Simulation summary

Compound, Space group, Case, Method, Remark, Result
MgO, "Fm-3m, #225", "Ca(Mg), neutral defects at 1e20 cm⁻³", r2SCAN + T-matrix and Boltzmann transport, this method missed its lab check, mean defect-induced phonon scattering rate at 2 THz 0.13 ns⁻¹; mean defect-induced phonon scattering rate at 3 THz 0.57 ns⁻¹; mean defect-induced phonon scattering rate at 4 THz 1.8 ns⁻¹; mean defect-induced phonon scattering rate at 6 THz 17 ns⁻¹; mean defect-induced phonon scattering rate at 8 THz 71 ns⁻¹; mean defect-induced phonon scattering rate at 12 THz 130 ns⁻¹
low-density amorphous InGaZnO4 (5.53 g/cm³), -, "O atom (bonded to 1 In, 2 Ga and 1 Zn; 3.93 Å from the defect) at an O vacancy holding two H (charge +2; as one H on metal and a hydroxyl; the missing O was bonded to 2 In and 1 Zn; nearest metals In at 2.1 Å, In at 2.1 Å, Zn at 2.6 Å, Zn at 3.6 Å and Zn at 3.6 Å)", r2SCAN, such values missed their lab check; a learned potential made the glass, oxygen-17 quadrupolar coupling C_Q 3.92 MHz; EFG asymmetry parameter η 0.14
PtSi(011) slab with one Sn atom substituted at the Pt site 1.0 Å below its Si-terminated surface, -, "unit cell with b < a < c, Sn leaves the site during geometry optimization", BEEF-vdW on rescaled rev-vdW-DF2 geometries, the same calculation in rev-vdW-DF2 missed its lab check on pure metals, substitutional defect formation energy with chemical potentials from solid α-Sn and solid Pt 1.13 eV
α-quartz SiO2(0001) with 9.7 geminal silanols per nm², -, "etch step (*O)2SiF2 + COF2(g) → (*O)SiF3 + *OCOF (COF2 breaking the Si-O back bond), 1.44 nm² cell", transition-state theory on HSE06-D3(BJ)//r2SCAN+rVV10, r2SCAN+rVV10 missed its lab check on barriers, log10 of the rate of passage through the TS in s⁻¹ per free site from the gas-phase reactant at 1 Torr and 25 °C -42.1; log10 of the rate of passage through the TS in s⁻¹ per free site from the gas-phase reactant at 1 Torr and 250 °C -24.2; log10 of the rate of passage through the TS in s⁻¹ per free site from the gas-phase reactant at 1 Torr and 600 °C -14.6; log10 of the rate constant in s⁻¹ for reaction from the adsorbed state at 25 °C -36.5; log10 of the rate constant in s⁻¹ for reaction from the adsorbed state at 250 °C -16.4; log10 of the rate constant in s⁻¹ for reaction from the adsorbed state at 600 °C -5.8
amorphous WO3 with 4.1 OH per nm² (a model of tungsten's native oxide), -, "inhibitor layer of acetylacetone (enol) (bound by Hacac → C5H7O2* + H*), 1.46 nm² cell", HSE06-D3(BJ)//r2SCAN+rVV10, r2SCAN+rVV10 missed its lab check on layers' densities and losses; one more molecule would fit; one patch of a glass that a learned potential made; this layer may not form, "ΔE per molecule added, θ = 0 → 0.7 nm⁻² -1.16 eV; ΔE per molecule added, θ = 0.7 → 1.4 nm⁻² -0.10 eV"
free-standing (101) slab of monoclinic (P21/c) HfO2 with 7 cation layers, -, bare surfaces, r2SCAN+rVV10, this method missed its lab check, percent change in the distance between cation planes 1 and 2 with respect to the bulk (counting inward from each surface and averaging the two) -27.4 %; percent change in the distance between cation planes 2 and 3 with respect to the bulk (counting inward from each surface and averaging the two) 17.8 %; percent change in the distance between cation planes 3 and 4 with respect to the bulk (counting inward from each surface and averaging the two) -2.0 %
fluorinated silicate glass (SiOF) containing 7 at.% F (Si36F8O68 cell), -, "one Ar atom, single-cell bottleneck in a ring containing 8 silicon and 8 oxygen atoms, center-to-nearest-atom distance 2.44 Å in the pristine glass, closest approach 2.76 Å between Ar and O", transition-state theory on r2SCAN+rVV10, not checked against measurements; the glass is a bond-switching model; may hold only below about 10^5 Pa; uncertain by an order of magnitude or more; a real film may be far more permeable, common logarithm of that cell's permeation coefficient in mol/(m s Pa) for a dilute gas at 25 °C -21.9
one added water molecule (whole or as two hydroxyls) in amorphous In-Zn oxide (In:Zn = 1:3), -, "at a site beside a void where it rests at charge 0 as two hydroxyls, with O bonded to Zn at 1.95 Å, In at 2.12 Å, and O bonded to Zn at 1.94 Å, Zn at 2.03 Å, In at 2.24 Å, Fermi level at the conduction band minimum, against water vapour", HSE06 (relaxed in HSE06), "a learned potential made the glass; not checked against measurements, and a related check on crystals missed; without dispersion; one site in one model", "defect formation energy, q = 0 -0.53 eV"
SiI3CH3(a) → CH3(a) + SiI3(a) on the copper (111) surface, -, -, r2SCAN+rVV10//rev-vdW-DF2, not checked against measurements, reaction energy at infinite separation of the adsorbed species -0.27 eV
N-for-O substitution at a (11-20)-plane 180° domain wall in the R3c phase of LiNbO3, -, "Y-wall, charge state -1, defect site (0.25, 0.625, 0.875) in rhombohedral coordinates of the non-polar reference structure, 82 Å² wall area per defect", PBEsol on r2SCAN+rVV10 geometries, "not checked against measurements; the two domains differ here, though by symmetry they shouldn't; uncorrected for its images' field, which can attract the wall", "defect binding energy at the domain wall, where positive values favour binding 0.147 eV; absolute difference in defect energy between the two domains 0.032 eV"
TaN(001)/a-HfO2/TaN(001) stack with 4.8 additional O atoms per nm², -, interface (1), HSE06, one small model of the interface; this method failed its lab check on electron barriers, hole barrier Φh (EF to oxide VBM) 3.84 eV
monoclinic ZrO2, "P21/c, #14", "Ge(Zr)-N(O), charge -1, on the O site with 4 Zr at 2.15 to 2.27 Å, atom: Zr with 6 O at 2.06 to 2.28 Å and 1 N at 2.26 Å, 2.3 Å from the defect", r2SCAN, -, ground-state q_Bader(Zr) 2.63 e; change in Zr Bader charge relative to the perfect crystal -0.04 e
Ru(0001) slab with adsorbed atomic C, -, -, rev-vdW-DF2, -, "d(C_ads–Ru_surf), shortest 1.92 Å"
bare anatase TiO2(101), -, "surface O atom (bonded to 2 Ti, and to Mo of the adsorbate; 0.3 Å above the adsorbate-free surface's top heavy atom) beside reacted MoOCl4 (split into Cl3MoO (on O and Ti) and Cl (on Ti)), coverage 0.86 per nm²", r2SCAN ΔSCF on r2SCAN+rVV10 geometries, "its lab check passed, but had no case like this; other products may be lower", "O 1s binding energy (referenced to the vacuum level of the adsorbate-free surface, calibrated to one measured line) 536.82 eV; O 1s binding energy shift relative to the substrate peak 1.24 eV; initial-state component of the O 1s binding energy shift with respect to the substrate line 1.21 eV; final-state term of ΔEB(O 1s) relative to the substrate peak 0.03 eV"
a-Si3N4 with an areal density of 4.3 per nm² for NH2 and 4.3 per nm² for NH, -, "reaction N-H* + MoCl5 → N-MoCl4* + HCl at a full inhibitor layer of dichlorodimethylsilane (bound by SiMe2Cl2 + H* → SiC2H6Cl* + HCl; 2.6 per nm²), surface cell area 1.16 nm², p = 10 Pa", transition-state theory on HSE06-D3(BJ)//r2SCAN+rVV10, "not checked against measurements; from a constrained structure, not a true saddle; its edge-sharing tetrahedra may be unusually reactive; its electronic state is in doubt; one patch of a glass that a learned potential made; the slab has a lower form; with estimated vibrations", "log10 of the net rate per site in s⁻¹ at 250 °C, for this reaction in the absence of competing ones -1.8; log10 of the net rate per site in s⁻¹ at 400 °C, for this reaction in the absence of competing ones -1.8; log10 of the net rate per site in s⁻¹ at 550 °C, for this reaction in the absence of competing ones -1.9"
bare (0001) face of cobalt, -, "reaction [C2H3O2]* + Ru(tmm)(CO)3 → [C2H3O2]Ru(tmm)(CO)2* + CO (Ru(tmm)(CO)3 = tricarbonyl(trimethylenemethane)ruthenium) at a full inhibitor layer of acetic acid (bound by AcOH → C2H3O2* + ½ H2; 6.8 per nm²), surface cell area 1.47 nm², p = 10 Pa", transition-state theory on r2SCAN+rVV10, "not checked against measurements; from a constrained structure, not a true saddle; with estimated vibrations", "Arrhenius parameter Ea for the rate constant from the adsorbed state at 250 °C 1.84 eV; log10 of the pre-exponential factor for the reaction from the adsorbed state in s⁻¹ at 250 °C 12.5; log k (base 10, k in s⁻¹) for the surface reaction from the adsorbed state at 250 °C -5.3; log kb (base 10, backward reaction, s⁻¹) at 250 °C 6.4; lg of the reactive collision probability at the surface at 250 °C -20.7"
amorphous In-Ga-Zn oxide (In:Ga:Zn = 4:1:1), -, "O atom (bonded to 4 In; 3.29 Å from the defect) at interstitial H (charge +1; as a hydroxyl; nearest metals Ga at 2.4 Å, In at 2.7 Å, In at 2.7 Å, Ga at 2.9 Å and Ga at 3.1 Å)", r2SCAN, "not checked against measurements; a learned potential made the glass; without the cell's charged background, about 0.2 eV higher per unit of positive charge; with the core hole its sign may differ", "initial-state O 1s core-level shift (CLS) from the mean O binding energy in the defect-free film 0.16 eV; initial-state contribution to the O 1s binding energy shift, referenced to the same atom with no defect present -0.02 eV"
the aqueous cleavage of the Si-O bond of Si(CH3)3-OSiH3 (a cluster model of a low-k organosilicate) by NH3, -, "3 further explicit waters, etchant at 1 mol/L, associative path", B3LYP-D4/C-PCM, this method missed its lab check, Gibbs free energy increase at 25 °C between the two points that define the ωB97M-V barrier 112.9 kJ/mol
Σ13 (510)[001] symmetric tilt grain boundary in bcc Mo, -, -, LAK + Landauer transport, the same calculation in r2SCAN missed its lab check, resistance–area product (RA) 0.621 fΩ m²; mean electron reflection probability 42.6 %; specific Landauer conductance (per unit area) 0.6859 ×10¹⁵ S/m²
H at the Σ5 [001] symmetric tilt grain boundary with (310) boundary plane in fcc Rh, -, "at interstitial sites, 4.38 atoms nm⁻² of solute", PBEsol + Landauer transport, the same calculation in r2SCAN missed its lab check on pure metals' clean boundaries; may not be converged, ΔγGB (specific resistance change from the clean GB) 0.009 fΩ m²; resistance–area product (RA) 0.553 fΩ m²; mean electron reflection probability 56.5 %; specific Landauer conductance (per unit area) 1.022 ×10¹⁵ S/m²
aqueous cleavage of the B-O bond of B(OH)2-OH by H2O2 (keeping its O-O bond), -, "3 additional explicit water molecules, 1 M etchant, associative mechanism", ωB97M-V/C-PCM//B3LYP-D4, this method missed its lab check, "free energy of the pre-reaction complex with respect to the isolated reactants at 25 °C 22.2 kJ/mol; G(first intermediate, adduct) − G(separated reactants) at 25 °C 65.0 kJ/mol; relative Gibbs energy of the adduct INT2 (25 °C, separated reactants as zero) 55.5 kJ/mol; ΔG‡ for B-O bond cleavage via TS3 measured from the separated reactants at 25 °C 53.1 kJ/mol; relative free energy of the product complex (PC) at 25 °C, with the sum of the isolated reactants set to zero 23.2 kJ/mol"
gaseous WH(BH2O)Cl4, -, -, ωB97X-D3(BJ), "a species has a lower, rearranged form", dipole moment μ 2.28 D
gas-phase reaction Ge(dmamp)2 + HF → GeF(dmamp) + Hdmamp, -, dmamp: 1-dimethylamino-2-methyl-2-propoxo, PBE0-D3(BJ), not checked against measurements; the reactants first form a complex; the barrier from the reactants' complex may be much higher, "enthalpy of activation at 298 K (one step, relative to separated reactants) -4.1 kJ/mol; entropy of the transition state relative to the separated reactants at 298 K and 1 bar, single step -148 J/(mol K)"
copper grain-boundary diffusion along the CSL Σ5 (310)[001] symmetric tilt boundary in face-centred cubic gold, -, -, r2SCAN, this method missed its lab check; may depend on the cell's width, migration barrier of the Cu_Au–V_Au complex in the [1-30] direction 0.52 eV
amorphous gallium-zinc oxide (1:2 Ga:Zn), -, "Zn atom (neighbours O at 1.91, 1.91 and 2.10 Å; nearest metal Zn at 2.77 Å; 2.08 Å from the defect) with the most spin in its sphere at an O vacancy (charge +1; the missing O was bonded to 4 Zn; nearest metals Zn at 1.8 Å, Zn at 2.0 Å, Zn at 2.1 Å, Ga at 2.9 Å and Zn at 3.0 Å)", HSE06 on r2SCAN geometries, a learned potential made the glass; this form is never the stable one in HSE06, site-projected s spin magnetisation (PAW sphere) 0.045 electrons; α minus β p-electron population in the atom's PAW sphere 0.049 electrons; l = 2 spin population in the atom's PAW augmentation sphere 0.005 electrons
gaseous Cr(PF3)3, -, name: tris(trifluorophosphine)chromium, binary-encounter-Bethe (BEB) theory on Hartree-Fock orbitals with an ωB97M-V threshold, not checked against measurements; Hartree-Fock's electronic state may differ from DFT's; a ground state's spin is unsure, maximum total ionisation cross section by electron impact 18.1 Å²; electron ionization (EI) cross-section peak energy 112 eV
Ga(NMe2)3 adsorbed on bare β-Ga2O3(010), -, "adsorbed without dissociation, 0.73/nm²", HSE06-D3//r2SCAN+rVV10, "not checked against measurements; counts from the monomer, though the vapour can be largely dimers; the surface is metastable, as it has a lower form; at best metastable, as a reacted form is lower in r2SCAN+rVV10", adsorption energy E_ads (negative = exothermic) -5.04 eV
LaF3(0001) facet, -, "ligand transfer F* + Sn(acac)2 → acac* + SnF(acac), which hands acac to a top La atom (originally bonded to 9 F), surface unit cell of 1.33 nm²", HSE06-D3(BJ)//r2SCAN+rVV10, r2SCAN+rVV10 missed its lab check on barriers; a higher saddle may lie on the way; a lower path may exist; the ligand ends on another atom; the saddle covers only a later part of the step, "overall energy barrier, desorption included (largest energy rise from any state to any later state) 1.24 eV"
gas-phase reaction InH2Me → InH + CH4, -, -, transition-state theory on CCSD(T)//PBE0-D3(BJ), not checked against measurements, log10 of the high-pressure-limit rate constant in s⁻¹ at 200 °C -11.8; log10 of the high-pressure-limit rate constant in s⁻¹ at 300 °C -7.4; log10 of the high-pressure-limit rate constant in s⁻¹ at 400 °C -4.2
isolated neutral Ca–Cu atom pair, -, minimum-energy electronic state among those found, scalar-relativistic r2SCAN, -, ΔE from the lowest to the next-lowest electronic configuration found at R = 0.4 Å 0.01 eV; ΔE from the lowest to the next-lowest electronic configuration found at R = 0.45 Å 0.73 eV; ΔE from the lowest to the next-lowest electronic configuration found at R = 0.8 Å 0.98 eV; ΔE from the lowest to the next-lowest electronic configuration found at R = 0.9 Å 0.90 eV; ΔE from the lowest to the next-lowest electronic configuration found at R = 1 Å 0.79 eV; ΔE from the lowest to the next-lowest electronic configuration found at R = 1.1 Å 0.65 eV
methyl-terminated OSG (SiCOH) with Me/Si ≈ 0.33 (Si30C10O55H30 cell), -, "reaction Si-O + H2 → Si-H + H-O of one molecule with one Si-O bond, for cleavage of one 1.63 Å bond selected for a low transition-state energy, where the attacked Si has 4 O neighbors and the departing O has 2 Si neighbors, with an Si–O–Si angle of 126°", PBE0-D3(BJ) on r2SCAN+rVV10 geometries, not checked against measurements; the glass is a bond-switching model, relative energy ΔE of the reactant complex (free gas + empty glass = 0) -0.13 eV
B substituting for Si at the (112)[1-10] symmetric tilt grain boundary in C11b MoSi2, -, "most stable site, one solute atom per 0.82 nm²", r2SCAN, -, shortest B-Si distance from the solute 2.08 Å; shortest B-Mo distance from the solute 2.24 Å; net Bader charge of the B solute -0.97 e; Voronoi volume VV of solute B 13.1 Å3